## gas-phase dissociative electron attachment e⁻ + Mo(CO)(PMe3) → Mo(CO)⁻ + PMe3
r²SCAN-D4//ωB97X-D3(BJ) results
remark: not checked against measurements; a ground state's spin is unsure
thermochemical reaction threshold ΔE(0 K): 0.92 eV

## reaction InH3(g) + e⁻ → InH2⁺(g) + H(g) + 2e⁻
r²SCAN-D4//ωB97X-D3(BJ) results
remark: not checked against measurements
thermochemical reaction threshold ΔE(0 K): 9.72 eV

## gas-phase dissociative ionization e⁻ + B(tBu)Cl2 → BCl2 + tBu⁺ + 2 e⁻
B2GP-PLYP-D3(BJ)//ωB97X-D3(BJ) results
remark: not checked against measurements
thermochemical reaction threshold ΔE(0 K): 10.78 eV

## ionizing collision of an electron with a free GeH3(CF3) molecule producing GeH2(CF3) + H⁺ + 2e
B2GP-PLYP-D3(BJ)//ωB97X-D3(BJ) results
remark: not checked against measurements
thermochemical reaction threshold ΔE(0 K): 17.14 eV